Calculated properties

r²SCAN + T-matrix and Boltzmann transport gives vanadium substituting for Ga in β-Ga2O3 (C2/m, monoclinic) (octahedral Ga site, charge +2, no free-carrier scattering, 1e20 defects/cm³) (remark: this method missed its lab check on dopants that give free carriers; the defect's scattering is probably a little low; the change in the bonds probably reaches beyond the atoms calculated) a mean phonon-defect scattering rate (1.5 THz) of 4.7 ns⁻¹, a mean phonon-defect scattering rate (2 THz) of 20 ns⁻¹, a mean phonon-defect scattering rate (3 THz) of 100 ns⁻¹, a mean phonon-defect scattering rate (4 THz) of 83 ns⁻¹ and a mean phonon-defect scattering rate (6 THz) of 73 ns⁻¹. r²SCAN + T-matrix and Boltzmann transport gives Sb substituting for Zn (Sb_Zn) in ZnO (zinc oxide) (charge +2, 1 unpaired electron, no free-carrier scattering, 1e20 defects/cm³) (remark: this method missed its lab check on dopants that give free carriers; the defect's scattering is probably a little low; leaves out scattering by the defect's spin or reorientation; the longest shear waves are probably too slow) a mean phonon-defect scattering rate (0.5 THz) of 3.7 ns⁻¹ and a mean phonon-defect scattering rate (1 THz) of 160 ns⁻¹. r²SCAN + T-matrix and Boltzmann transport predicts that Zn on In's site in bixbyite In2O3 (Ia-3) (C2-symmetric In site, neutral, 1 unpaired electron, 1e20 defects/cm³) (remark: this method missed its lab check; leaves out scattering by the defect's spin or reorientation; the change in the bonds probably reaches beyond the atoms calculated; sensitive to a small gap between the defect's levels) has a mean phonon-defect scattering rate (0.5 THz) of 0.033 ns⁻¹, a mean phonon-defect scattering rate (1 THz) of 0.46 ns⁻¹, a mean phonon-defect scattering rate (1.5 THz) of 2.1 ns⁻¹, a mean phonon-defect scattering rate (2 THz) of 6.3 ns⁻¹, a mean phonon-defect scattering rate (3 THz) of 29 ns⁻¹ and a mean phonon-defect scattering rate (4 THz) of 39 ns⁻¹. PBEsol (partly with r²SCAN force constants) + T-matrix and Boltzmann transport gives Al substituting for C (Al_C) in 4H-SiC (P63mc, hexagonal) (4H polytype, hexagonal (h) C site, charge +4, 1 unpaired electron, Al relaxed off the site, like an interstitial beside a vacancy, no free-carrier scattering, 1e20 defects/cm³) (remark: the same calculation in r2SCAN missed its lab check on dopants that give free carriers; the defect's scattering is probably a little low; leaves out scattering by the defect's spin or reorientation; rough, as its electronic state depends on the k-points; sensitive to a small gap between the defect's levels) a mean phonon-defect scattering rate (2 THz) of 2.7 ns⁻¹, a mean phonon-defect scattering rate (3 THz) of 24 ns⁻¹, a mean phonon-defect scattering rate (4 THz) of 190 ns⁻¹, a mean phonon-defect scattering rate (6 THz) of 320 ns⁻¹, a mean phonon-defect scattering rate (8 THz) of 190 ns⁻¹ and a mean phonon-defect scattering rate (12 THz) of 210 ns⁻¹.